Q: What does r2SCAN-D4/SMD//B3LYP-D4 give for the aqueous F⁻ etch step on SiN_x (cage cluster Si4(NH)6, Si-N bond broken at corner SiF-NH, other corners H-passivated) (3 additional explicit water molecules, 1 M etchant, associative mechanism) (remark: this method missed its lab check; the change with temperature is unreliable; ωB97M-V's Si-N barriers are far below those from measured etch rates)?
A: The base-10 logarithm of the per-bond Eyring rate in s⁻¹ at 80 °C and an etchant concentration of 1 mol L⁻¹ is 3.0.

Q: What does DLPNO-CCSD(T)/CBS//B3LYP-D4 plus ωB97M-V/SMD solvation give for Si–C scission (cluster: Si(CH3)2(OH)-CH3, model for: low-k OSG, etchant: aq. HF2⁻) (direct reaction in 1 M etchant without forming an adduct, 3 extra explicit solvent waters) (remark: this method missed its lab check; the change with temperature is unreliable; B3LYP-D4 and ωB97M-V disagree, so the saddle may be misplaced)?
A: The base-10 logarithm of the per-bond Eyring rate in s⁻¹ at 80 °C and an etchant concentration of 1 mol L⁻¹ is -13.2.

Task: estimate the r2SCAN-D4/SMD//B3LYP-D4 result for the aqueous cleavage of the In-O bond of In(OH)2(H2O)-OGa(OH)2(H2O) (a cluster model of an oxide of In, Ga, Zn or Sn, such as IGZO or ITO) by HF2⁻ (3 additional explicit waters, etchant concentration 1 mol/L, via initial coordination of the entering group to the metal) (remark: this method missed its lab check; the change with temperature is unreliable; the metal has fewer neighbors than in many solids, so may react far more easily than its film; the metal may hold too few waters; ωB97M-V's barriers on metals are below measured ones; forms with a further bridge, which can be much lower, were left out).
Answer: base-10 logarithm of the per-bond Eyring rate in s⁻¹ at 80 °C and an etchant concentration of 1 mol L⁻¹ 6.8

Task: estimate the ωB97M-V/C-PCM//B3LYP-D4 result for the aqueous cleavage of the Si-O bond of Si(CH=CH2)(OH)2-OSiH3 (a cluster model of a low-k film or a silane's monolayer) by OH⁻ (3 additional explicit water molecules, 1 M etchant, associative mechanism) (remark: this method missed its lab check; the change with temperature is unreliable).
Answer: base-10 logarithm of the per-bond Eyring rate in s⁻¹ at 80 °C and an etchant concentration of 1 mol L⁻¹ 5.3

Task: estimate the LC-ωPBE-D3(BJ)/SMD//B3LYP-D4 result for Ge–Si oxidation by H2O2(aq) in SiGe modeled as the GeH2(SiH3)-SiH3 cluster (microsolvated by 3 additional H2O, c(etchant) = 1 mol/L, oxidation in multiple steps) (remark: this method missed its lab check; the change with temperature is unreliable; ωB97M-V's barriers for Ge and SiGe are far above those from measured etch rates).
Answer: base-10 logarithm of the per-bond Eyring rate in s⁻¹ at 80 °C and an etchant concentration of 1 mol L⁻¹ -10.8

Task: estimate the DLPNO-CCSD(T)/CBS//B3LYP-D4 plus ωB97M-V/SMD solvation result for the splitting of the silicon–hydrogen bond of Si(GeH3)F2–H (a cluster mimicking SiGe) by solvent water (in neat water with 3 additional explicit waters, associative route) (remark: this method missed its lab check; the change with temperature is unreliable).
Answer: log10 k (Eyring, per bond, k in s⁻¹, 80 °C, pure water) 0.3 and log10 k (Eyring, per bond, k in s⁻¹, 160 °C, pure water) 1.2

Q: What does ωB97M-V/C-PCM//B3LYP-D4 give for the aqueous cleavage of the Si-Si bond of Si(OSiH3)(SiH3)(OH)-SiH3 (a cluster model of silicon with oxygen) by F⁻ (3 further explicit waters, etchant at 1 mol/L, associative path) (remark: this method missed its lab check; the change with temperature is unreliable)?
A: The base-10 logarithm of the per-bond Eyring rate in s⁻¹ at 80 °C and an etchant concentration of 1 mol L⁻¹ is 4.6.

Task: estimate the PBE0-D3(BJ)/SMD//B3LYP-D4 result for the aqueous cleavage of the Si-O bond of Si(NH2)(OH)2-OSiH3 (a cluster model of silicon oxynitride) by OH⁻ (3 further explicit waters, etchant at 1 mol/L, associative path) (remark: this method missed its lab check; the change with temperature is unreliable).
Answer: base-10 logarithm of the per-bond Eyring rate in s⁻¹ at 80 °C and an etchant concentration of 1 mol L⁻¹ 5.1

Task: estimate the r2SCAN-D4/SMD//B3LYP-D4 result for Si–O scission (cluster: Si(CH3)3-OSiH3, model for: low-k SiCOH, etchant: aq. F⁻) (3 additional explicit water molecules, 1 M etchant, associative mechanism) (remark: this method missed its lab check; the change with temperature is unreliable).
Answer: base-10 logarithm of the per-bond Eyring rate in s⁻¹ at 80 °C and an etchant concentration of 1 mol L⁻¹ -1.8

Q: What does r2SCAN-D4/SMD//B3LYP-D4 give for acid hydrolysis of the Ga–P bond in the GaP cluster model Ga(OH)2(H2O)-PH2 by aqueous H3O⁺ (explicit solvation by 2 extra waters, 1 molar etchant, hydrolytic mechanism) (remark: this method missed its lab check; the change with temperature is unreliable; the metal has fewer neighbors than in many solids, so may react far more easily than its film; the metal may hold too few waters; ωB97M-V's barriers on metals are below measured ones)?
A: The base-10 logarithm of the per-bond Eyring rate in s⁻¹ at 80 °C and an etchant concentration of 1 mol L⁻¹ is 4.6 and the base-10 logarithm of the per-bond Eyring rate in s⁻¹ at 160 °C and an etchant concentration of 1 mol L⁻¹ is 6.1.

Q: What does r2SCAN-D4/SMD//B3LYP-D4 give for In–P bond cleavage in In(OH)2(H2O)-PH2 (a cluster model of InP) by H2SO4 in aqueous solution (3 extra explicit H2O, [preassociated etchant] = 1 M, via initial coordination of the entering group to the metal) (remark: this method missed its lab check; the change with temperature is unreliable; the metal has fewer neighbors than in many solids, so may react far more easily than its film; the metal may hold too few waters; ωB97M-V's barriers on metals are below measured ones)?
A: The log10 k (Eyring, per bond, k in s⁻¹, 80 °C, 1 M preassociated etchant) is 2.9 and the log10 k (Eyring, per bond, k in s⁻¹, 160 °C, 1 M preassociated etchant) is 5.0.

Task: estimate the ωB97M-V/C-PCM//B3LYP-D4 result for the aqueous cleavage of the Si-O bond of Si(OH)3-OSiH3 (a cluster model of SiO2) by water (helped by NH4⁺) (3 further explicit waters, etchant at 1 mol/L, associative path) (remark: this method missed its lab check; the change with temperature is unreliable).
Answer: base-10 logarithm of the per-bond Eyring rate in s⁻¹ at 80 °C and an etchant concentration of 1 mol L⁻¹ -3.4